DFT results

1. BaMg₂(AsO₄)₂ (R3̄): AFQMC on cohesion (with the RPA's size correction) AFQMC cohesive energy 4.96 eV/atom, relative correlation contribution to the cohesive energy 41 %
2. CsScTe2 (I-42d): r2SCAN E_form -1.35 eV/atom
3. MnSO₄ (Cmcm): HSE06 calculated Eg (direct) 6.06 eV
4. Mg₂Zn₅Te₇ (I4̄m2): r2SCAN volume 30.0 Å³/atom
5. Zr2WNi9 (P-4m2): r2SCAN modulus of rigidity (G) 97 GPa, elastic modulus 251 GPa
6. NaIrPtB₂ (Fdd2): PBE E_form -0.36 eV/atom
7. CrTaOCl5 (P1): r²SCAN+U volume 22.4 Å³/atom
8. U₂Os₂C (Pmmm): r2SCAN volume 16.9 Å³/atom
9. InTeCl (Pnnm): r²SCAN+rVV10 calculated VBM–CBM gap 2.14 eV
10. Li₂CoO₂ (I4̄m2): r²SCAN+rVV10 E_form -1.50 eV/atom
11. Ba₈Fe₃N₈ (C2/m): r2SCAN net magnetic moment μ 0.00 μB per atom
12. LiTlO2 (R-3m): HSE06 calculated Eg (direct) 2.18 eV
13. SrBeAsF (P4/nmm): r2SCAN volume 17.3 Å³/atom
14. Ti₃PdPt₂Sn₃ (P3m1): HSE06 calculated VBM–CBM gap 1.10 eV
15. InSbTe2 (R-3m): PBE E_form -0.19 eV/atom
16. Th₂V₄O₁₃ (I4/mmm): r2SCAN (remark: the magnetic order is undecided) site magnetic moment (max.) 0.68 μ_B, magnetization 0.09 T, absolute spin polarisation at the Fermi level 78 %, energy of the lowest non-ferromagnetic order relative to the ferromagnetic state 0.0 meV per magnetic atom
17. Ni₃O₃(OH) (Imma): r²SCAN+U D_calc 5.64 g cm⁻³, formation energy ΔEcp relative to the most competing phases 25 meV per atom
18. NaGaSeS (Cc): r²SCAN+rVV10 net magnetic moment μ 0.00 μB per atom
19. RbYSe2 (R-3m): HSEsol volume 29.7 Å³/atom
20. CrGaB (Cmcm): PBE modulus of rigidity (G) 104 GPa, elastic modulus 262 GPa
21. K2Na8O5 (R-3m): r²SCAN+rVV10 compression modulus 21 GPa
22. Ba₂CrMoF₆ (I4/mmm): PBE net magnetic moment μ 0.00 μB per atom
23. Ba₃Pt₃F₁₆ (P1̄): G0W0@HSE06 smallest direct quasiparticle gap from G0W0 on top of HSE06 5.64 eV, minimum direct gap minus fundamental gap (G0W0 on HSE06) 0.02 eV
24. BeBrF (P21/c): r²SCAN+rVV10 interlayer slip barrier per unit area 0.98 meV/Å², interlayer slip barrier (harder-to-shear interface if there are two) 0.98 meV/Å²
25. CaZn(CO₃)₂ (R32): PBEsol, harmonic lowest Γ-point optical phonon frequency (PBEsol, negative if imaginary) 100 cm-1, highest zone-centre vibrational frequency in PBEsol neglecting LO–TO splitting 1422 cm-1, min ωph(q) over cell-doubling q (PBEsol, < 0 if imaginary) -10 cm-1, most negative imaginary-mode wavenumber calculated with the PBEsol functional (0 if none) -30 cm-1, upper edge of the PBEsol phonon spectrum 1542 cm-1
26. Sc2O3 (C2/c): PBE D_calc 3.58 g cm⁻³, formation energy ΔEcp relative to the most competing phases 95 meV per atom, atomization energy per atom 6.97 eV/atom [experiment: Sc2O3 (Ia-3): cohesive energy = 7.07 eV per atom (heats of formation); Sc2O3 (cubic, Ia-3): density = 3.864 g/cm³ (298 K)]
27. TlFeBr₂F (I4/mmm): r2SCAN E_form -1.24 eV/atom
28. NaYBeS₃ (Cmcm): HSE06 calculated VBM–CBM gap 3.47 eV
29. Mo₂(OH)Cl₅ (Pm): r²SCAN+rVV10 E_form -1.22 eV/atom
30. Cs₂SrICl₃ (Pbcm): r²SCAN+rVV10 net magnetic moment μ 0.00 μB per atom
31. SrGa₃ (Cmcm): r²SCAN+rVV10 D_calc 5.56 g cm⁻³, formation energy ΔEcp relative to the most competing phases 0 meV per atom, atomization energy per atom 3.29 eV/atom, electronic density of states at the Fermi level N(EF) 0.28 per eV per atom
32. Y₆FeSb₂ (P6̄2m): PBE net magnetic moment μ 0.06 μB per atom